DFT results

Crystal, Symmetry, Method, Net moment without the 4f moments of Tb and Er [μB per formula unit]
CeTbEr₂N₄, P2/m, r²SCAN, 0.00